Compound & Symmetry & Case & Functional & Remark & Density of states within about 0.2 eV of the Fermi energy [states/eV per atom] \\
\hline
zincblende GaBi & - & (110)-oriented surface, 17.9 Å film & PBE+D4 & doubtful & 0.059 \\
TiNiSi4 & R-3m & (11-20) surface, 3.6 Å film & PBE & - & 0.483 \\